Simulation summary

[rVV10] C5H4F2OS2 (C2/c), +1% biaxial strain in the (100) plane (remark: doubtful): hole mass (harmonic mean over directions) = 3.233 m_e
[rVV10] LaW2Si2C (P4/mmm): volume = 17 Å³ per atom
[r²SCANh] CN6O (Pnma), at 4 GPa: calculated band gap = 4.4 eV
[LDA] PdO2F2 (P-1): calculated band gap = 1.1 eV
[GGA-PBEsol] Sm2O2Se (P-3m1): formation energy = -2.8 eV per atom
[r²SCAN] Ba2LaRuO6 (R-3), +1% uniaxial strain along [0001]: magnetic moment = 0.3 μB per atom
[optB88-vdW] HfZr2VTe8 (P2/m): magnetic moment = 0.1 μB per atom
[BEEF-vdW] AgBi2Sb (P2/m), on the lattice of AgSn2Sb: density of states within about 0.2 eV of the Fermi level = 0.461 states/eV per atom, mean Fermi velocity = 7.724 10⁵ m/s
[r²SCAN] LuVO3 perovskite, at 10 GPa: volume = 10 Å³ per atom
[GGA-PBEsol] TiTa3CN3 (P3m1): density of states within about 0.2 eV of the Fermi level = 0.407 states/eV per atom
[HSE] La4SnTeSe2 (I4/mmm) (remark: doubtful: it includes the strain energy of another functional's geometry): formation energy = -1.8 eV per atom
[HSE] Na2TlPTe4 (I-42m): calculated smallest direct gap = 1.394 eV, hole mass (harmonic mean over directions) = 0.687 m_e
[PBEsol+DMFT] CoPd5 (R32), -3% biaxial strain in the (0001) plane, other dimensions held: largest lasting moment of a d shell in the paramagnet = 1.869 μB, largest instantaneous moment of a d shell = 2.017 μB
[r²SCAN] ZrFeZn5 (P4/mmm): volume = 16 Å³ per atom
[PET-MAD-S 1.6 (machine-learned potential)] Mo6SnGa (P4/mmm): shear modulus (Hill average) = 60.26 GPa, Young's modulus (Hill average) = 164.1 GPa, elastic constant C11 = 288.1 GPa, elastic constant C12 = 143.9 GPa, elastic constant C13 = 161.0 GPa, elastic constant C33 = 273.6 GPa
[SevenNet-l3i5 (machine-learned potential)] Sc2S2Te (Immm): volume = 25 Å³ per atom